{"formula": "P2O2Se", "sg": "I4/mmm", "xc": "RPA@r²SCAN", "energy of formation [eV/atom]": -0.17}
{"formula": "MgTl2P2", "sg": "P63/mmc", "xc": "DFT-PBEsol", "energy of formation [eV/atom]": -0.05}
{"formula": "BaCu2Ga5", "sg": "Immm", "xc": "DFT-r2SCAN", "energy of formation [eV/atom]": -0.30}
{"formula": "Cd4Sn4PNAs6", "sg": "P1", "xc": "SevenNet-0+D3(BJ) (machine-learned potential)", "energy of formation [eV/atom]": 0.00}